At the LAK on r2SCAN geometries level, a Zn atom (with a share of the trapped electrons; neighbours O at 1.97, 2.00 and 2.05 Å; nearest metal In at 2.55 Å; 1.98 Å from the defect) at an O vacancy with one H 4.0 Å away (charge -1; as H on metal; the missing O was bonded to 4 Zn; the metals nearest to the vacant site are In at 1.9 Å, Zn at 2.0 Å, Zn at 2.0 Å, Zn at 2.0 Å and In at 3.2 Å) in amorphous In-Zn oxide (In:Zn = 1:5) (remark: such values missed their lab check; a learned potential made the glass; it may ionize in a larger cell; metals trap two of the electrons, and in HSE06 such forms are almost never as stable as charge +1) shows a quadrupole coupling C_Q of ⁶⁷Zn of 20.3 MHz and a field-gradient asymmetry η of 0.41.

According to r2SCAN ΔSCF on r2SCAN+rVV10 geometries, an F atom (bonded to 2 Hf of the surface; F-surface Hf 2.05 to 2.19 Å) of reacted ClF3 (split into ClF (on O) and 2 × F (on Hf)) on clean m-HfO2(001) (adsorbate coverage of 0.95 per nm²) (remark: its lab check passed, but had no case like this; the surface is metastable, as it has a lower form; other products may be lower) has a core-level F 1s binding energy (from the vacuum level of the adsorbate-free surface, calibrated to one measured line) of 691.20 eV.

At the hybrid DFT (HSE06) level, Sc on Ga's site next to Zn on Ga's site in wurtzite GaN (P63mc) (charge 0, spin 1/2, about Cs symmetry, nucleus: Ga with 4 N at 1.93 to 1.96 Å, 1.95 Å from the atom with the most spin) shows a quadrupole coupling eQVzz/h of ⁶⁹Ga of 12.8 MHz, a field-gradient asymmetry η of 0.47, a net spin on the atom (in its Voronoi cell) of -0.007 electrons, a net s spin on the atom (in its PAW sphere) of -0.005 electrons, a net p spin on the atom (in its PAW sphere) of -0.008 electrons and a net d spin on the atom (in its PAW sphere) of 0.007 electrons.

According to ωB97M-V/SMD//B3LYP-D4, the aqueous cleavage of the Si-H bond of Si(OH)-H on an edge of a ten-atom cage cut from silicon and capped with H, as on a (100) face (a cluster model of silicon) by HF with H3O⁺ (3 further explicit waters, etchant at 1 mol/L, its parts already together, associative path) (remark: this method missed its lab check) has a Gibbs energy of the reactant complex relative to the separated reactants (25 °C) of 19.4 kJ/mol, a Gibbs energy of the first transition state relative to the separated reactants (Si-F forms and H transfer, 25 °C) of 35.2 kJ/mol, a Gibbs energy of the intermediate relative to the separated reactants (adduct, 25 °C) of 34.5 kJ/mol, a Gibbs energy of the second transition state relative to the separated reactants (Si-H breaks and 2 H transfers, 25 °C) of 73.0 kJ/mol and a Gibbs energy of the product complex relative to the separated reactants (25 °C) of -71.9 kJ/mol.

According to LC-ωPBE-D3(BJ)/SMD//B3LYP-D4, aqueous oxalic acid attack breaking the Ge-O bond of Ge(OH)3-OGe(OH)3 (GeO2 cluster model) (3 additional explicit water molecules, 1 M etchant, associative mechanism) (remark: this method missed its lab check; the change with temperature is unreliable) has a log10 of the Eyring rate per bond in s⁻¹ (80 °C, 1 mol/L of etchant) of 2.0.

According to rev-vdW-DF2//r2SCAN+rVV10, the ligand transfer F* + AlCl(CH3)2 → Cl* + AlF(CH3)2, which hands Cl to a top Ga atom (originally bonded to 5 F; already with 2 Cl in place of as many F) on fivefold site on the (01-12) surface of GaF3 (periodic surface cell, 2.01 nm² in area) (remark: not checked against measurements) has an adsorption energy before reaction (negative if bound) of -2.01 eV.

At the r2SCAN on HSE06 geometries level, a native N interstitial neighboring a Sc dopant on an Al site in w-AlN (charge 0, spin 1/2, about Cs symmetry, nucleus: N with 1 N at 1.34 Å, 2 Al at 1.81 to 2.03 Å and 1 Sc at 2.08 Å, part of the defect and with the most spin, mean of 2 alike) (remark: in a test radical the isotropic part was over 25% off the all-electron value) shows an isotropic ¹⁴N hyperfine coupling a of 27.3 MHz and an axial ¹⁴N hyperfine coupling b (A∥ = a + 2b) of 21.9 MHz.

At the harmonic transition-state theory on RPBE//rev-vdW-DF2 level, the dissociation of adsorbed IrF into adsorbed Ir and F on Ir(111) with 16.5 preadsorbed Si atoms per nm² (slab area 1.03 × 10⁻¹⁴ cm² per cell) (remark: the surface itself rearranges; the layer rearranges into a lower form than its reference; the layer has a lower arrangement that the search missed; counts from the reactant's rearranged layer; the top may be too high, as its layer is in a higher form than the reactant's; the layer is metastable) shows a log10 of the forward rate constant in s⁻¹ (200 °C) of 9.1, a log10 of the forward rate constant in s⁻¹ (300 °C) of 9.7 and a log10 of the forward rate constant in s⁻¹ (400 °C) of 10.1.

According to binary-encounter-Bethe (BEB) theory on G0W0 levels//ωB97X-D3(BJ), gaseous BBr3(thf) (name: tribromo(tetrahydrofuran)boron) (remark: not checked against measurements) has an electron energy at the peak of the ionization cross section of 67 eV.

According to DFT (PBEsol), the band of the bend of CH bonded to two C and Hf (the 5th highest in wavenumber of 5 such; 3 modes per cell) at the reacting site before the step O-Hf(C5H5)(OH)2* + H2O → O-Hf(OH)3* + CpH (earlier: HfCp(NMe2)3 binds at O-H and loses NMe2 as HNMe2, then H2O replaces the grafted group's NMe2 with OH, releasing HNMe2 (twice)) on SiO2(101) (α-cristobalite, 4.9 single silanols/nm²) (computational cell 1.6 nm² in area) (remark: not checked against measurements; rough, from few k-points) has an infrared intensity (per cell, summed over both in-plane directions) of 87 km/mol.

According to TASK on r2SCAN geometries, AlSb:C (F-43m, N_C = 5.4×10²⁰ cm⁻³, 3.12% of Sb sites) (ordered neutral dopants, r2SCAN+rVV10 lattice parameters of the pristine host, spin-orbit coupling neglected) (remark: not checked against measurements) has a band velocity relative to the undoped band's (corrected for the array's band folding, at the Fermi surface) of 0.98, a spectral weight kept by the unfolded band (at the Fermi surface) of 86 %, a share of the band on C (at the Fermi surface) of 0.5 % and a share of the band on the replaced atom before doping (at the Fermi surface) of 2.7 %.

At the HSE06 ΔSCF on r2SCAN geometries level, a metal with a share of the trapped electrons at an O vacancy holding one H (charge -1; with two electrons trapped on metals) in amorphous In-Ga-Zn oxide (In:Ga:Zn = 1:1:2) (remark: not checked against measurements; a learned potential made the glass; most sites may ionize in a larger cell; some sites include a lasting rearrangement of the glass; most sites are probably less stable than at charge +1) shows a scatter (1σ) of the core-level Zn 2p binding-energy shift (over 14 sites where that is Zn) of 0.29 eV.